{"formula": "hexagonal La2O3", "sg": "P-3m1", "case": "Cr on La's site, charge -1, spin 2, about C1 symmetry, nucleus: La with 7 O at 2.34 to 2.80 Å, 4.03 Å from the atom with the most spin", "xc": "DD-PBE0 on HSE06 geometries", "remark": "hardly checked against measurements for such a metal; the isotropic part lacks core polarization", "isotropic ¹³⁹La hyperfine coupling a [MHz]": 1.75, "axial ¹³⁹La hyperfine coupling b (A∥ = a + 2b) [MHz]": 0.26}
{"formula": "ordered Hf0.5Zr0.5O2", "sg": "Pc", "case": "La–N complex (La_Hf–N_O), polar orthorhombic phase, Hf and Zr in alternate (001) planes, charge +1, spin 1/2, on the O site with 2 Hf and 2 Zr at a mean 2.19 Å, about C1 symmetry, nucleus: La with 7 O at 2.27 to 2.77 Å and 1 N at 2.64 Å, part of the defect, 2.64 Å from the atom with the most spin", "xc": "HSE06 hybrid DFT", "remark": "this charge is never the stable one; the isotropic part lacks core polarization", "isotropic ¹³⁹La hyperfine coupling a [MHz]": -9.41, "axial ¹³⁹La hyperfine coupling b (A∥ = a + 2b) [MHz]": -2.57}
{"formula": "baddeleyite-type hafnia", "case": "C–La complex (C_O–La_Hf), charge +2, spin 1/2, on the O site with 3 Hf at a mean 2.08 Å, about C1 symmetry, nucleus: La with 7 O at 2.23 to 2.90 Å, part of the defect, 3.22 Å from the atom with the most spin", "xc": "HSE06 hybrid DFT", "remark": "the isotropic part lacks core polarization", "isotropic ¹³⁹La hyperfine coupling a [MHz]": 12.1, "axial ¹³⁹La hyperfine coupling b (A∥ = a + 2b) [MHz]": 4.58}
{"formula": "HfSiO4 (hafnium silicate)", "sg": "I41/amd", "case": "La replacing Hf, charge +1, spin 1, about C1 symmetry, nucleus: La with 8 O at 2.31 to 2.46 Å, part of the defect, 4.84 Å from the atom with the most spin", "xc": "DD-PBE0 on HSE06 geometries", "remark": "the defect's images may have set the spin's place; the isotropic part lacks core polarization", "isotropic ¹³⁹La hyperfine coupling a [MHz]": 12.1, "axial ¹³⁹La hyperfine coupling b (A∥ = a + 2b) [MHz]": -3.78}